DFT results

rVV10 predicts that Zr<sub>2</sub>HfSe<sub>3</sub>Te<sub>3</sub> in Cm, monoclinic has a calculated band-gap energy of 0.0 eV.
GGA-PBEsol predicts that MnRbCsI<sub>6</sub> in F-43m, cubic has a formation enthalpy of -1.1 eV atom⁻¹.
r²SCAN gives substitutional gold on the iron site in FeCu<sub>3</sub>S<sub>4</sub> in I-42m, tetragonal (sublattice concentration 1/4) a N(E) within ~0.4 eV of E<sub>F</sub> of 0.610 states/eV per atom, a spin polarisation near the Fermi level of 22.47 %, a net spin magnetic moment per cell of 9.902 μB and a max. atomic spin moment m<sub>s</sub> of 3.409 μB.
LDA (VWN) gives an AlPtCoMn(110) slab in F-43m, cubic (slab thickness = 8.4 Å) (remark: doubtful) a spin polarisation near the Fermi level of -15.86 %.
r²SCAN gives a neutral nitrogen vacancy (next to 1 In and 5 Sc) in In<sub>3</sub>Sc<sub>5</sub>N<sub>8</sub> in Cmmm, orthorhombic (32-site supercell) a mean outward relaxation of the nearest neighbours around the defect of 0.053 Å and a maximum host-atom displacement of 0.319 Å.
GGA-PBEsol predicts that a (110) film of Nb8Mo (about 14 Å thick) has a N(E) within ~0.2 eV of E<sub>F</sub> of 1.269 states/eV per atom.
SOGGA predicts that a Pd<sub>5</sub>Ge(110) slab in C2/m, monoclinic (slab thickness = 8.9 Å) (remark: doubtful: it includes the strain energy of another functional's geometry) has a surface energy per unit area of 1.7 J/m^2.
r2SCAN+D4 gives Bi<sub>2</sub>Zn<sub>2</sub>Ba in I4/mmm, tetragonal a formation enthalpy of -0.4 eV atom⁻¹.
HSE06+BSE gives Ge<sub>2</sub>N<sub>2</sub>O in Cmc2<sub>1</sub>, orthorhombic a refractive index n at 589 nm with electron-hole interaction of 2.042. When Ge2N2O (phase not stated) is measured, the refractive index is 1.8 (film, GeO2 layer nitrided by long ammonia anneal).
optB88-vdW gives a LaCaS<sub>2</sub>(110) slab in P4/mmm, tetragonal (slab thickness = 17.2 Å) an E<sub>vac</sub> − E<sub>F</sub> of 2.3 eV.
HSE03 gives a (100) film of YMn2GeSi (about 8 Å thick) a net magnetic moment μ of 1.4 μB per atom.
GGA-PBEsol gives InTi<sub>4</sub>GeN<sub>2</sub> in P-6m2, hexagonal a calculated band-gap energy of 0.0 eV.
r²SCAN gives substitutional sulfur on the oxygen site (site 1 of 2) in NbScMg<sub>2</sub>O<sub>6</sub> in R3, rhombohedral (sublattice concentration 1/24) a ΔE<sub>sub</sub> of 4.5 eV.
PET-OMat-S (machine-learned potential) gives an Ir<sub>2</sub>Nb(001) slab in I4<sub>1</sub>/amd, tetragonal (slab thickness = 6.0 Å) a surface energy per unit area of 2.8 J/m^2.
GGA-PBEsol gives Au<sub>2</sub>Y<sub>2</sub>Sr<sub>2</sub>SeS<sub>5</sub> in Pm, monoclinic a volume per atom of 23 Å^3/atom.
r²SCAN gives an In<sub>2</sub>SrN<sub>2</sub>(11-20) slab in P6<sub>3</sub>/mmc, hexagonal (slab thickness = 7.0 Å) an electron affinity (EA) of 2.8 eV.